Computed values

When Cd4Se3S (Pmn21, no. 31) is calculated with r2SCAN+rVV10, the mean Cd Bader volume is 21.7 Å³, the mean Se Bader volume is 34.5 Å³ and the mean S Bader volume is 30.1 Å³.
We ran r2SCAN+rVV10 on C7H10O4S2 (Cc, no. 9) and found that its mean C Bader volume is 7.9 Å³, its mean H Bader volume is 6.1 Å³, its mean O Bader volume is 17.2 Å³ and its mean S Bader volume is 19.3 Å³.
We ran DFT-r2SCAN on BaIn2Ge2 (I4/mmm, no. 139) and found that its mean Ba Bader volume is 28.7 Å³, its mean In Bader volume is 26.0 Å³ and its mean Ge Bader volume is 27.5 Å³.
When Hf4GaC2As (P-6m2, no. 187) is calculated with DFT-r2SCAN, the mean Hf Bader volume is 13.1 Å³, the mean Ga Bader volume is 24.4 Å³, the mean C Bader volume is 14.5 Å³ and the mean As Bader volume is 22.3 Å³.
When LiInCl2 (Ima2, no. 46) is calculated with r2SCAN+rVV10, the mean Li Bader volume is 3.5 Å³, the mean In Bader volume is 31.3 Å³ and the mean Cl Bader volume is 32.7 Å³.
When CuP15 (P-1, no. 2) is calculated with r2SCAN+rVV10, the mean Cu Bader volume is 15.3 Å³ and the mean P Bader volume is 19.9 Å³.
When ScZr9In2 (P4/mmm, no. 123) is calculated with DFT-r2SCAN, the mean Sc Bader volume is 13.4 Å³, the mean Zr Bader volume is 22.4 Å³ and the mean In Bader volume is 28.9 Å³.
When C15H11ClO2 (P-1, no. 2) is calculated with r2SCAN+rVV10, the mean C Bader volume is 9.9 Å³, the mean H Bader volume is 6.0 Å³, the mean O Bader volume is 15.8 Å³ and the mean Cl Bader volume is 28.7 Å³.
We ran DFT-r2SCAN on beta-MoO3 (P21/c) and found that its mean Mo Bader volume is 9.1 Å³ and its mean O Bader volume is 14.8 Å³.
When RbHg3F9 (P6/mmm, no. 191) is calculated with DFT-r2SCAN, the mean Rb Bader volume is 33.5 Å³, the mean Hg Bader volume is 16.6 Å³ and the mean F Bader volume is 17.1 Å³.
When Sc2C (P63/mmc, no. 194) is calculated with DFT-r2SCAN, the mean Sc Bader volume is 17.3 Å³ and the mean C Bader volume is 19.0 Å³.
We ran DFT-r2SCAN on Ta2RhPd6 (C2/m, no. 12) and found that its mean Ta Bader volume is 12.9 Å³, its mean Rh Bader volume is 15.5 Å³ and its mean Pd Bader volume is 15.9 Å³.